Simulation summary

Compound & Symmetry & Case & Theory & Remark & Result \\
\hline
SnTiSSe₃ & - & two-dimensional crystal, +2% uniaxial strain along a shortest lattice vector, other dimensions held & DFT (LDA) & doubtful & strain energy 2.936 meV/atom \\
AgMnF3 & Pm-3m & - & DFT-PBEsol & not the ground state; doubtful & electronic DOS in a window of about ±0.4 eV centered on the Fermi energy 0.276 states/eV per atom \\